DFT-r2SCAN run on Fe2MnV3 (P4/mmm, tetragonal) finished: B0 = 115 GPa